DFT results

Within HSE06, Co5Fe (10-10) in P-62m, hexagonal (3.7 Å slab) (remark: doubtful: the cells may be in different spin or electronic states, so their differences needn't come from the stated change) is found to have an average DOS within approximately ±0.2 eV of the Fermi level of 0.120 states/eV per atom, a spin polarization P close to the Fermi level of 50.39 % and a largest atomic spin magnetic moment of 3.142 Bohr magnetons.

A 2D sheet of TcAg2Br6 in R-3, rhombohedral (1 layer thick) was studied in optB88-vdW, where its average DOS within approximately ±0.2 eV of the Fermi level equals 1.299 states/eV per atom.

Sn2Ga3RhY3 in P-62m, hexagonal was studied in optB86b-vdW, where its average DOS within approximately ±0.2 eV of the Fermi level equals 0.345 states/eV per atom.

CuAs2Se in P3m1, trigonal was studied in r2SCAN, where its average DOS within approximately ±0.2 eV of the Fermi level equals 0.391 states/eV per atom and its mean Fermi speed equals 5.618 10⁵ m/s.

In4PtMg (100) in I4/mcm, tetragonal (3.4 Å slab) was studied in PBEsol (remark: doubtful), where its average DOS within approximately ±0.2 eV of the Fermi level equals 0.464 states/eV per atom.

Within r2SCAN, InAgBa4 in P4/mmm, tetragonal is found to have an average DOS within approximately ±0.2 eV of the Fermi level of 1.152 states/eV per atom.

The (11-20) surface of Au2AgInSb in P3m1 (8.6 Å film) was studied in PBEsol, where its average DOS within approximately ±0.2 eV of the Fermi level equals 0.316 states/eV per atom.

The (110) surface of Hf2MoPd in Fm-3m (6.9 Å film) was studied in r2SCAN, where its average DOS within approximately ±0.2 eV of the Fermi level equals 0.844 states/eV per atom.

Within vdW-DF-C09, InNi3 (100) in I4/mmm, tetragonal (5.7 Å slab) (remark: doubtful: the average over energy may be far from the value at the Fermi level itself, and can even change the other way) is found to have an average DOS within approximately ±0.2 eV of the Fermi level of 1.557 states/eV per atom.

InCuAgY (110) in F-43m, cubic (4.8 Å slab) was studied in mTASK, where its average DOS within approximately ±0.2 eV of the Fermi level equals 0.401 states/eV per atom.

Within LDA, the (110) surface of Mo2RhNi in Pmmm (11.0 Å film) is found to have an average DOS within approximately ±0.2 eV of the Fermi level of 1.054 states/eV per atom.

AlPdZr2 (110) in P4/mmm, tetragonal (4.2 Å slab) was studied in PBEsol, where its average DOS within approximately ±0.2 eV of the Fermi level equals 1.626 states/eV per atom.

Within r2SCAN, NiRhY4 (001) in C2/c, monoclinic (7.6 Å slab) is found to have an average DOS within approximately ±0.2 eV of the Fermi level of 1.030 states/eV per atom.

A (101) slab of GaPtSi (thickness: approx. 10 Å, indexing: ordered cell, substitution: In for outermost Ga) was studied in HSE06 (remark: doubtful), where its average DOS within approximately ±0.2 eV of the Fermi level equals 0.381 states/eV per atom.

Within v2-sregTM, a (100) film of AuIn8Bi2 (about 8 Å thick (on the ordered crystal's own axes), with Sn for the outermost In) (remark: doubtful) is found to have an average DOS within approximately ±0.2 eV of the Fermi level of 0.697 states/eV per atom.

NiTi3 (001) in Cmcm, orthorhombic (6.1 Å slab) was studied in vdW-DF2, where its average DOS within approximately ±0.2 eV of the Fermi level equals 1.736 states/eV per atom.

Within rev-vdW-DF2, PdBaAs in P-6m2, hexagonal is found to have an average DOS within approximately ±0.2 eV of the Fermi level of 0.668 states/eV per atom and a mean Fermi speed of 4.298 10⁵ m/s.

Cu3Ni2Pt (11-20) in P3m1, trigonal (5.2 Å slab) was studied in HISS, where its average DOS within approximately ±0.2 eV of the Fermi level equals 0.201 states/eV per atom, its spin polarization P close to the Fermi level equals -10.79 % and its largest atomic spin magnetic moment equals 1.003 Bohr magnetons.

Within r²SCAN+rVV10, MnTiS4 in P2/m, monoclinic is found to have an average DOS within approximately ±0.2 eV of the Fermi level of 0.080 states/eV per atom, a spin polarization P close to the Fermi level of 57.30 % and a largest atomic spin magnetic moment of 3.049 Bohr magnetons.

Cu2CaSi (11-20) in R-3m, rhombohedral (8.1 Å slab) was studied in HSE06, where its average DOS within approximately ±0.2 eV of the Fermi level equals 0.287 states/eV per atom.

InPdPtLa (11-20) in P-6m2, hexagonal (6.9 Å slab) was studied in r2SCAN, where its average DOS within approximately ±0.2 eV of the Fermi level equals 0.535 states/eV per atom.

NiPdY4 (001) in C2/c, monoclinic (7.7 Å slab) was studied in PBEsol, where its average DOS within approximately ±0.2 eV of the Fermi level equals 1.258 states/eV per atom.

NiIr3 (110) in Pmmm, orthorhombic (4.4 Å slab) was studied in r2SCAN, where its average DOS within approximately ±0.2 eV of the Fermi level equals 1.477 states/eV per atom.

Within rev-vdW-DF2, a 2D sheet of ordered Sn0.5Ge0.5Se2 in P2/m, monoclinic (2L) is found to have an average DOS within approximately ±0.2 eV of the Fermi level of 0.212 states/eV per atom.